| compound | space group | case | theory | remark | result |
|---|---|---|---|---|---|
| amorphous ternary oxide containing indium and zinc in a mole ratio of 2 to 1 | - | Zn atom (bonded to 4 O at 1.91 to 1.98 Å), non-defective cell, melt-quench realization 4 | r2SCAN with semicore states | such values missed their lab check; a learned potential made the glass | quadrupole coupling C_Q of ⁶⁷Zn -12.8 MHz |
| Al(CH₃)₃* → Al(CH₃)₂* + CH₃* on Mo(321) precovered with 7.2 Cl atoms/nm² | - | cell cross-section 1.11 nm^2 | harmonic transition-state theory on RPBE//rev-vdW-DF2 | an adsorbed state may be short-lived; the layer rearranges into a higher form than its reference, and a lower one may exist; may be too fast, as any rise to the separated fragments isn't counted; the reactant is unbound in this method, so this means little | log10 of the forward rate constant in s⁻¹ (200 °C) 13.0; log10 of the forward rate constant in s⁻¹ (300 °C) 13.1; log10 of the forward rate constant in s⁻¹ (400 °C) 13.1 |
| cleavage of the Si-N bond in Si(NHSiH₃)(NH₂)₂-NH₂ (Si3N4 cluster model) by aqueous F⁻ in the presence of NH₄⁺ | - | associative route in 1 M pre-associated etchant with 3 extra explicit solvent waters | ωB97M-V/C-PCM//B3LYP-D4 | this method missed its lab check; ωB97M-V's Si-N barriers are far below those from measured etch rates | Gibbs energy barrier at 25 °C (largest rise from the reactants or any minimum reached first) 43.5 kJ/mol; log10 of the Eyring rate per bond in s⁻¹ (25 °C, 1 mol/L of preassociated etchant) 5.2 |
| hydroxylated bixbyite In2O3(111), with 3.4 bridging OH per nm² | - | reaction OH* + H2S → SH* + H2O (surface group's replacement), 1.78 nm² cell | r2SCAN+rVV10 | the saddle may be that of another motion | zero-point correction to the activation barrier (from an intermediate) 0.03 eV; zero-point correction to the transition-state energy (relative to the separated reactants) 0.06 eV |
| amorphous oxide with a metal composition of In:Ga:Zn = 10:1:1 | - | In atom (bonded to 5 O; 3.94 Å from the defect) at an O vacancy with one H 2.7 Å away (charge -1; as H on metal; the missing O was bonded to 3 In; the metals nearest to the vacant site are Ga at 1.6 Å, In at 2.1 Å, In at 2.1 Å, In at 2.2 Å and In at 3.9 Å) | HSE06 on r2SCAN geometries | such values missed their lab check, which had only other elements; a learned potential made the glass; it may ionize in a larger cell; metals trap two of the electrons, and in HSE06 such forms are almost never as stable as charge +1 | quadrupole coupling C_Q of ¹¹⁵In -166 MHz |
| Al(CH3)3 adsorbed on Al-terminated Al3Ti(110) precovered with 3.6 N(CH3)2 per nm² | - | 1.4 nm² cell | rev-vdW-DF2 | an adsorbed state may be short-lived; it may split as it lands | Al-C bond length within the adsorbate 1.97 Å |
| reaction Rh(MeCp)(chd)* → Rh(cyclo[CH2CHCHCHCHCH])(MeCp)* + H* on Rh(111) precovered with 1.3 (MeCp) per nm² | - | 1.57 nm² cell, chd: 1,3-cyclohexadiene | harmonic transition-state theory on optB88-vdW//rev-vdW-DF2 | the same calculation in rev-vdW-DF2 missed its lab check on clean surfaces' barriers; any barrier to entering the layer is left out; may be too fast, as any rise to the separated fragments isn't counted | log10 of the reaction probability per collision from the gas (300 °C, if the layer doesn't block it) -0.1 |
| initially unpassivated ZrN(100) with hydrogen adsorbed to an areal density of 28.6 atoms/nm² | - | 0.84 nm^2 surface supercell | r2SCAN+rVV10 | a rebuilt layer, which a real surface needn't reach | mean Bader charge (added H bonded to 2 Zr) -0.50 e; mean H-Zr bond length (added H bonded to 2 Zr) 1.979 Å |
| Al₂Se₃ monolayer in the α-In₂Se₃ structural family | - | polar initial geometry, 4-coordinated metal lower and 6-coordinated metal upper, then relaxed | DFT-r2SCAN | not checked against measurements | computed band gap 2.06 eV |
| rutile TiO₂ with 1 Zn substituting for Ti and 1 Zn interstitial per 8 formula units | - | most stable of the configurations tested, unstressed P1 structure, axes as in ideal rutile with a ≤ b | DFT-PBEsol | not checked against measurements; functionals give different forms of the rutile cell; functionals disagree on whether it's polar; the cell is polar, so this may be a frozen ferroelectric's response; undoped rutile TiO2 comes out much too soft; includes local shifts around the defects | ionic polarization from formal charges 14.7 μC/cm² |
| single zirconium atom on the (0001) face of ruthenium | - | - | r2SCAN+rVV10 | the program warned about an electronic state | distance to the nearest Ru atom (at the easiest hop's saddle) 2.42 Å; height above the clean surface's outermost atom (at the easiest hop's saddle) 1.95 Å; Bader charge (at the easiest hop's saddle) 1.22 e; magnitude of its Hirshfeld spin moment (at the easiest hop's saddle) 0.00 μB |
| aqueous [Hf(C₆H₅O)(OH)₃(H₂O)₂] complex | - | distorted octahedral, singlet, ligand bound by 1 phenolic O; ligand, in any protonation state: phenolate | ωB97M-V/SMD//B3LYP-D4 with no outer waters | - | Wiberg bond order from Hf to the ligand's phenolic O 0.66; lowest Wiberg bond order from Hf to hydroxide 0.78; highest Wiberg bond order from Hf to hydroxide 0.83; lowest Wiberg bond order from Hf to water 0.28; highest Wiberg bond order from Hf to water 0.30 |
| amorphous Ga-Zn oxide (Ga:Zn = 1:2) | - | Ga atom (neighbours O at 1.80, 1.83, 1.84 and 1.88 Å; nearest metal Ga at 3.05 Å), defect-free, quenched sample 3 | r2SCAN ΔSCF | not checked against measurements; a learned potential made the glass | core-level Ga 2p binding-energy shift (relative to its element's mean in the defect-free film) 0.31 eV |
| amorphous oxide with a metal composition of In:Ga:Zn = 3:1:1 | - | Ga atom (with a share of the trapped electrons; neighbours O at 1.86, 1.90 and 1.92 Å; nearest metal In at 2.66 Å; 1.82 Å from the defect) at an O vacancy (charge 0; the missing O was bonded to 2 In and 1 Ga; nearest metals In at 1.4 Å, Ga at 1.8 Å, In at 2.9 Å, In at 3.3 Å and Zn at 3.5 Å) | DFT-r2SCAN | not checked against measurements; a learned potential made the glass; includes a lasting rearrangement of the glass; with the core hole its sign may differ | initial-state Ga 1s binding-energy shift (relative to its element's mean in the defect-free film) 0.48 eV; initial-state Ga 1s binding-energy shift (relative to the same atom without the defect) 0.30 eV |
| α-cristobalite SiO₂(101) surface with 4.9 single silanol groups/nm² | - | reaction Si-O-H* + SiH(NMe2)3 → Si-O-SiH(NMe2)2* + HNMe2 (next cycle's ligand exchange; following O-H* + SiCl4 → O-SiCl3* + HCl and then O-SiCl3* + H2O → O-SiCl2(OH)* + HCl and then O-SiCl2(OH)* + H2O → O-SiCl(OH)2* + HCl and then O-SiCl(OH)2* + H2O → O-Si(OH)3* + HCl; the grafted Si is bonded to one O of the surface), slab area 1.63 nm² per cell | r2SCAN+rVV10 | - | zero-point correction to the activation barrier (from the adsorbed state) 0.02 eV; zero-point correction to the transition-state energy (relative to the separated reactants) 0.05 eV; zero-point correction to the adsorption energy before reaction 0.03 eV; zero-point correction to the reaction energy (from the separated reactants to the separated products) -0.01 eV |
| amorphous Al₂O₃ surface with OH at an areal density of 7.2 nm⁻² | - | C atom (in C12H31MoN4; bonded to N and 3 C; one of 2 alike) of reacted Mo(NtBu)2(NMe2)2 (turned into C12H31MoN4 (with H from the slab, on O)), surface concentration Γ = 0.45 nm⁻² | r2SCAN ΔSCF on r2SCAN+rVV10 geometries | not checked against measurements; one small patch, and a learned potential made the glass; the surface is metastable, as it has a lower form; other products may be lower | core-level C 1s binding-energy shift (relative to C bonded to N and 3 C in gaseous Mo(NtBu)2(NMe2)2) 0.50 eV; initial-state part of the C 1s shift (relative to C bonded to N and 3 C in gaseous Mo(NtBu)2(NMe2)2) 0.98 eV; final-state (screening) part of the C 1s shift (relative to C bonded to N and 3 C in gaseous Mo(NtBu)2(NMe2)2) -0.48 eV |
| TiB₂ | P6/mmm, No. 191 | Cᵢ migration, fastest diffusion direction, in the (001) plane, p(CH₄) = p(H₂) = 1 bar, assuming a dilute solution and no compound formation | PBEsol + harmonic transition-state theory on rescaled r2SCAN geometries and vibrations | not checked against measurements; one hop wasn't confirmed by a DFT saddle, so a barrier may be higher; reaching this path from the most stable site may cost more | log10 of the permeability in atoms/(m s) (100 °C) -67.9; log10 of the permeability in atoms/(m s) (400 °C) -25.5; log10 of the permeability in atoms/(m s) (800 °C) -5.7 |
| excess nitrogen atom in a-W₆₄B₂₀N₁₆ | - | one simulation box, energy maximum along the lowest-barrier percolating route, surrounded by W at 1.98, 2.00 and 2.12 Å, before zero-point correction | DFT-r2SCAN | not checked against measurements; a cell of the glass isn't fully settled; the settled glass's own saddles weren't calculated, which makes the barrier unsure; a most stable site has a host atom moved to another place, and a lower one may have been missed; exchange with the host's own atoms wasn't searched, and may be easier; for H in metallic glasses such barriers are mostly above the measured ones; a learned potential made the glass | activation energy of diffusion 2.41 eV |
| an O vacancy with 2 N in place of 2 O beside it near the interface of amorphous HfO2 on monolayer WS2 | - | 1.1 Å into the amorphous HfO2 from interface 1 | r2SCAN+rVV10 | one site in one model; a metastable level in HSE06; involves a charge at which two N have bonded as N2 or its anion; a nearby site is lower; a lower state of another sort isn't counted; the defect moves or rebonds away from this site; includes a wider rearrangement of the stack; the same calculation in HSE06 missed its lab check | transition level above valence band of monolayer WS2 (+5/+4) 1.26 eV; transition level above valence band of monolayer WS2 (+4/+3) 1.49 eV |
| Al₇GaN₈ | Cm, No. 8 | Pd substituting for Al, ordered compound, not a random alloy, Wyckoff site 2a, 4 × N at d_avg = 1.90 Å | DD-RSH-CAM | - | zero phonon line (electron capture at charge 0) 3.13 eV; relaxation energy (electron capture at charge 0) 0.60 eV; mean phonon energy (electron capture at charge 0) 85 meV; lower bound on the Huang Rhys factor (electron capture at charge 0) 7.0; classical barrier to nonradiative capture (electron capture at charge 0) 2.69 eV; emission peak if radiative (electron capture at charge 0) 2.53 eV |
| an As vacancy near the interface of Al2O3 on Ga-terminated GaAs(001) | - | 4.7 Å into the GaAs from interface 1, the upper cation-terminated (001) face of GaAs against Al2O3, at a site bonded to 4 Ga | TASK | one site in one model; one charge is only metastable; a nearby site is lower; a lower state of another sort isn't counted; the same calculation in HSE06 missed its lab check | transition level above valence band of GaAs (+3/+2) -0.20 eV; transition level above valence band of GaAs (+3/+1) -0.43 eV |
| a-InGaZnO₄ cooled at a rate of 270 × 10¹² K/s | - | O atom (neighbours Ga at 1.78 Å (which has 4 O), Ga at 1.95 Å (5 O), Ga at 1.96 Å (5 O)), quenched, defect-free, sample ID 7, 1 eV broadening applied, energy calibrant: measured ZnO peak | r2SCAN with half a core hole | not checked against measurements; a learned potential made the glass | peak cross-section of the O K-edge absorption (1st of 4 peaks) 1.12 Mb; peak cross-section of the O K-edge absorption (2nd of 4 peaks) 1.01 Mb; peak cross-section of the O K-edge absorption (3rd of 4 peaks) 0.94 Mb; peak cross-section of the O K-edge absorption (4th of 4 peaks) 0.48 Mb |
| amorphous AlOF model | - | ligand transfer F* + Ga(CH3)3 → CH3* + GaF(CH3)2, which hands CH3 to a top Al atom (originally bonded to 4 F and 2 O), 1.39 nm^2 surface supercell | r2SCAN+rVV10 | one site of one small amorphous model; the starting site has a lower form | zero-point correction to the activation barrier (from the adsorbed state) -0.01 eV; zero-point correction to the transition-state energy (relative to the separated reactants) 0.01 eV; zero-point correction to the adsorption energy before reaction 0.01 eV |
| amorphous oxide with a metal composition of In:Ga:Zn = 3:2:1 | - | O atom (bonded to 1 In, 2 Ga and 1 Zn; 3.32 Å from the defect) at an O vacancy (charge +2; the missing O was bonded to 2 In, 1 Ga and 1 Zn; nearest metals In at 2.5 Å, Zn at 2.5 Å, In at 2.6 Å, Ga at 3.1 Å and Ga at 3.1 Å) | DFT-r2SCAN | such values missed their lab check; a learned potential made the glass; the sign means little, as η is near 1 | quadrupole coupling C_Q of ¹⁷O -2.56 MHz; field-gradient asymmetry η 0.99 |
| bare RuAl(110) | - | ordered monolayer of the thiol C18H38S (R-SH → RS* + ½ H2, R = octadecyl), 3.19 molecules per nm², 2 per cell | rev-vdW-DF2 | r2SCAN+rVV10's magnetism here may be an artefact | number of gauche bonds in the tails 0 per cell; mean number of bonds to the surface 2 per molecule; mean bond length from the molecule's S to the surface's Ru 2.34 Å |
| vapor-phase ligand metathesis of ZrHF₃ with SiH₄ giving ZrH₂F₂ and SiH₃F | - | - | ωB97M-V//ωB97X-D3(BJ) | not checked against measurements | reaction enthalpy at 298 K 106.7 kJ/mol; Gibbs energy of reaction at 100 °C and 1 bar 101.2 kJ/mol; Gibbs energy of reaction at 200 °C and 1 bar 99.7 kJ/mol; Gibbs energy of reaction at 300 °C and 1 bar 98.2 kJ/mol; Gibbs energy of reaction at 400 °C and 1 bar 96.7 kJ/mol |
| oxygen vacancy close to the interface between amorphous SiO₂ and (2̄01) β-Ga₂O₃ | - | 6.1 Å into the β-Ga2O3 from interface 1, total charge 0, reaction: the O vacancy + H2 → 2 H on its cations | DFT-HSE06 | one path at one site in one model; the H2 is bound to the site; not checked against measurements | energy of the initial state relative to the neutral site alone and H2 in the gas 2.33 eV; energy of the transition state relative to the neutral site alone and H2 in the gas 2.39 eV; energy of the final state relative to the neutral site alone and H2 in the gas 0.69 eV |
| CdTe | F4̄3m, No. 216 | Na interstitial at the Te-core 30° Shockley partial dislocation, 1/6⟨112⟩ Burgers vector, ⟨110⟩ line direction, (111) glide plane, lowest-energy core among those tried, defects 18.5 Å apart along the line | HSE06 on r2SCAN geometries | the same calculation in r2SCAN missed its lab check in Si; includes the potential of a charged line, which depends on the cell | binding energy to the dislocation (positive if they attract, charge +1) 0.83 eV |
| Te-doped BAs (F-43m, 3.12% of As sites substituted, 1.1×10²¹ cm⁻³) | - | periodic neutral impurities, r2SCAN lattice of the undoped host, spin-orbit coupling neglected | TASK on r2SCAN geometries | not checked against measurements | shift of the valence band edge on doping (aligned at the host's cores) -0.055 eV; spectral weight kept by the valence band edge 100 %; share of the valence band edge on Te 2.1 %; shift of the conduction band edge on doping (aligned at the host's cores) -0.108 eV; spectral weight kept by the conduction band edge 99 %; share of the conduction band edge on Te 6.6 % |
| interstitial H near the interface of orthorhombic Hf0.5Zr0.5O2(100) on amorphous SiO2 | - | 1.8 Å into the amorphous SiO2 from interface 1, bonded to 1 O at charge +1, bonded to 1 Si at charge -1 | DFT-HSE06 | one site in one model; its depth differs with its charge; this method missed its lab check; includes rebonding | mass-weighted displacement ΔQ between the charge states (+1/-1) 7.8 amu^½ Å |
| the reaction Ir(MeCp)(cod)* → Ir(cyclo[C(CH2)CHCHCHCH])(cod)* + H* on Ir(100) | - | cod: 1,5-cyclooctadiene | RPBE//rev-vdW-DF2 | - | activation barrier from the adsorbed reactant 0.63 eV; energy of the transition state relative to the gas-phase reactant 0.73 eV |
| reaction Sc(Me-amd)Cp2(g) + SiH3Cl(g) → ScSi(s) + 5/2 CpH(g) + 3/2 HCN(g) + 9/4 H2(g) + 1/4 N2(g) + HCl(g) | - | Me-amd: N,N'-dimethylacetamidinate | rev-vdW-DF2 | this method missed its lab check, putting depositions too far uphill | electronic reaction energy 6.61 eV; reaction free energy with each gas at 1 bar (200 °C) 2.44 eV; reaction free energy with each gas at 1 bar (300 °C) 1.69 eV; reaction free energy with each gas at 1 bar (400 °C) 0.95 eV |